Simulation summary

## ordered YSb₀.₂₅As₀.₅P₀.₂₅ (P2/m)
r2SCAN+rVV10 results
d_NN(Y–As): 2.87 angstrom
d_NN(Y–P): 2.91 angstrom
d_NN(Y–Sb): 3.00 angstrom

## Mg₃MnS₄ (P2/c)
r²SCAN results
manganese 3d occupation number per atom: 5.3
Mn 3d-band center vs. VBM (occupied states): -2.53 eV
sulfur 3p occupation number per atom: 5.4
S 3p-band center vs. VBM (occupied states): -2.79 eV

## Y₂Pd₃GaSi₄ (P4̄m2)
r²SCAN results
atomic volume: 17.1 Å3/atom

## CaFeRuGe₂ (I4̄m2)
r²SCAN results
avg. Bader vol. (Ca): 13.2 Å3
avg. Bader vol. (Fe): 13.5 Å3
avg. Bader vol. (Ru): 20.0 Å3
avg. Bader vol. (Ge): 20.2 Å3